DFT results

cubic Laves phase Al<sub>2</sub>Sc, r2SCAN structure / r²SCAN + Boltzmann transport with a constant mean free path (remark: this method missed its lab check) / normal Hall coefficient at 295 K (low field, negative for n-type conduction): 2.98 ×10⁻¹⁰ m³/C
ZrRuAs in P-62m, r2SCAN structure / r²SCAN + Boltzmann transport with a constant relaxation time (remark: this method missed its lab check on Hall coefficients for a constant mean free path; so anisotropic that a polycrystal's value can lie far from the mean) / ordinary Hall coefficient for B ∥ a and ω<sub>cτ</sub> ≪ 1 at 295 K (R<sub>H</sub> < 0 for electrons): -0.707 ×10⁻¹⁰ m³/C / low-field ordinary R<sub>H</sub> (295 K, H ∥ c): 20.4 ×10⁻¹⁰ m³/C / ordinary ⟨R<sub>H</sub>⟩ (295 K, B → 0, orientation average): 6.34 ×10⁻¹⁰ m³/C
MgAgSb in F-43m / RPBE + Boltzmann transport with electron-phonon scattering (remark: the same calculation in r2SCAN missed its lab check on Hall coefficients for a constant mean free path; without dispersion, so weakly bound layers or chains may lie too far apart; may not be converged; the functionals disagree on the Hall coefficient's sign) / normal Hall coefficient at 295 K (low field, negative for n-type conduction): -0.156 ×10⁻¹⁰ m³/C / μ<sub>Hall</sub> (T = 295 K, e-ph scattering only): 0.50 cm² V⁻¹ s⁻¹
CaPd5 in P6/mmm, r2SCAN structure / HSE06 + Boltzmann transport with a constant relaxation time (remark: the same calculation in r2SCAN missed its lab check on Hall coefficients for a constant mean free path; the mean Hall coefficient's sign depends on the scattering that is assumed) / ordinary Hall coefficient for B ∥ a and ω<sub>cτ</sub> ≪ 1 at 295 K (R<sub>H</sub> < 0 for electrons): -1.66 ×10⁻¹⁰ m³/C / low-field ordinary R<sub>H</sub> (295 K, H ∥ c): 0.236 ×10⁻¹⁰ m³/C / ordinary ⟨R<sub>H</sub>⟩ (295 K, B → 0, orientation average): -1.03 ×10⁻¹⁰ m³/C
YAu2 in I4/mmm, r2SCAN structure / PBEsol + Boltzmann transport with a constant relaxation time (remark: the same calculation in r2SCAN missed its lab check on Hall coefficients for a constant mean free path; the mean Hall coefficient's sign depends on the scattering that is assumed) / ordinary Hall coefficient for B ∥ a and ω<sub>cτ</sub> ≪ 1 at 295 K (R<sub>H</sub> < 0 for electrons): -3.19 ×10⁻¹⁰ m³/C / low-field ordinary R<sub>H</sub> (295 K, H ∥ c): 1.28 ×10⁻¹⁰ m³/C / ordinary ⟨R<sub>H</sub>⟩ (295 K, B → 0, orientation average): -1.70 ×10⁻¹⁰ m³/C
Y<sub>4</sub>C<sub>5</sub> in Pbam, r2SCAN structure, axes c < a < b / PBEsol + Boltzmann transport with a constant relaxation time (remark: the same calculation in r2SCAN missed its lab check on Hall coefficients for a constant mean free path) / ordinary Hall coefficient for B ∥ a and ω<sub>cτ</sub> ≪ 1 at 295 K (R<sub>H</sub> < 0 for electrons): -3.82 ×10⁻¹⁰ m³/C / low-field Hall coefficient R<sub>0</sub> for H ∥ b at T = 295 K: -3.61 ×10⁻¹⁰ m³/C / low-field ordinary R<sub>H</sub> (295 K, H ∥ c): 11.3 ×10⁻¹⁰ m³/C / ordinary ⟨R<sub>H</sub>⟩ (295 K, B → 0, orientation average): 1.28 ×10⁻¹⁰ m³/C
NiZnSb in F-43m, r2SCAN structure / LAK + Boltzmann transport with a constant relaxation time (remark: the same calculation in r2SCAN missed its lab check on Hall coefficients for a constant mean free path) / normal Hall coefficient at 295 K (low field, negative for n-type conduction): 1.44 ×10⁻¹⁰ m³/C
TaRhTe<sub>4</sub> in Pmn2<sub>1</sub>, r2SCAN structure, axes a < b < c / HSE06 + Boltzmann transport with a constant relaxation time (remark: the same calculation in r2SCAN missed its lab check on Hall coefficients for a constant mean free path; without dispersion, so weakly bound layers or chains may lie too far apart; its Fermi surface is small, so slight doping could change this greatly; this method found a gap on its coarse mesh, which may be false; so anisotropic that a polycrystal's value can lie far from the mean) / ordinary Hall coefficient for B ∥ a and ω<sub>cτ</sub> ≪ 1 at 295 K (R<sub>H</sub> < 0 for electrons): 701 ×10⁻¹⁰ m³/C / low-field Hall coefficient R<sub>0</sub> for H ∥ b at T = 295 K: 385 ×10⁻¹⁰ m³/C / low-field ordinary R<sub>H</sub> (295 K, H ∥ c): 43.0 ×10⁻¹⁰ m³/C / ordinary ⟨R<sub>H</sub>⟩ (295 K, B → 0, orientation average): 376 ×10⁻¹⁰ m³/C
BaAuSn3 in I4mm, r2SCAN structure / PBEsol + Boltzmann transport with a constant mean free path (remark: the same calculation in r2SCAN missed its lab check; so anisotropic that a polycrystal's value can lie far from the mean) / ordinary Hall coefficient for B ∥ a and ω<sub>cτ</sub> ≪ 1 at 295 K (R<sub>H</sub> < 0 for electrons): 11.7 ×10⁻¹⁰ m³/C / low-field ordinary R<sub>H</sub> (295 K, H ∥ c): 5.77 ×10⁻¹⁰ m³/C / ordinary ⟨R<sub>H</sub>⟩ (295 K, B → 0, orientation average): 9.74 ×10⁻¹⁰ m³/C
Mg3In in R-3m, r2SCAN structure / r²SCAN + Boltzmann transport with a constant relaxation time (remark: this method missed its lab check on Hall coefficients for a constant mean free path) / ordinary Hall coefficient for B ∥ a and ω<sub>cτ</sub> ≪ 1 at 295 K (R<sub>H</sub> < 0 for electrons): 1.39 ×10⁻¹⁰ m³/C / low-field ordinary R<sub>H</sub> (295 K, H ∥ c): -0.706 ×10⁻¹⁰ m³/C / ordinary ⟨R<sub>H</sub>⟩ (295 K, B → 0, orientation average): 0.690 ×10⁻¹⁰ m³/C
AlB2-type ScB<sub>2</sub>, r2SCAN structure / LAK + Boltzmann transport with a constant relaxation time (remark: the same calculation in r2SCAN missed its lab check on Hall coefficients for a constant mean free path; a component's sign depends on the scattering that is assumed) / ordinary Hall coefficient for B ∥ a and ω<sub>cτ</sub> ≪ 1 at 295 K (R<sub>H</sub> < 0 for electrons): 0.922 ×10⁻¹⁰ m³/C / low-field ordinary R<sub>H</sub> (295 K, H ∥ c): 0.218 ×10⁻¹⁰ m³/C / ordinary ⟨R<sub>H</sub>⟩ (295 K, B → 0, orientation average): 0.687 ×10⁻¹⁰ m³/C
BaRu3Sn6 in Cmcm, r2SCAN structure, axes c < a < b / r²SCAN+SOC + Boltzmann transport with a constant relaxation time (remark: the same calculation in r2SCAN missed its lab check on Hall coefficients for a constant mean free path; so anisotropic that a polycrystal's value can lie far from the mean) / ordinary Hall coefficient for B ∥ a and ω<sub>cτ</sub> ≪ 1 at 295 K (R<sub>H</sub> < 0 for electrons): -7.70 ×10⁻¹⁰ m³/C / low-field Hall coefficient R<sub>0</sub> for H ∥ b at T = 295 K: 9.40 ×10⁻¹⁰ m³/C / low-field ordinary R<sub>H</sub> (295 K, H ∥ c): 32.7 ×10⁻¹⁰ m³/C / ordinary ⟨R<sub>H</sub>⟩ (295 K, B → 0, orientation average): 11.5 ×10⁻¹⁰ m³/C